Calculated properties

| compound | functional | remark | result |
|---|---|---|---|
| gas-phase reaction ZrI → Zr + I | a collision-limit estimate on CCSD(T)//PBE0-D3(BJ) | not checked against measurements; spin-orbit coupling is treated only roughly; a ground state's spin is unsure | upper limit of log10 k∞ (k∞ in s⁻¹) at 200 °C -18.6; upper limit of log10 k∞ (k∞ in s⁻¹) at 300 °C -12.9; upper limit of log10 k∞ (k∞ in s⁻¹) at 400 °C -8.8 |
| an adatom of Mg on free-standing monolayer h-BN | rev-vdW-DF2 | not checked against measurements | formation enthalpy of the neutral defect relative to hcp Mg 1.22 eV |